Calculated properties

MgSiN2(100) (Pna2_1)/AlGaN2(010) (Pmc2_1) [wurtzite (10-10)] interface; r2SCAN+rVV10 with HSE06 band edges; valence band offset (MgSiN2 relative to AlGaN2): -0.27 eV; conduction band offset (MgSiN2 relative to AlGaN2): 0.93 eV
Fm-3m LaBi(100) on P-4m2 InGaP2(112) [zincblende (110)]; r2SCAN+rVV10; shortest nearest-neighbour distance across the interface: 2.64 Å; interfacial dipole shift: -0.77 eV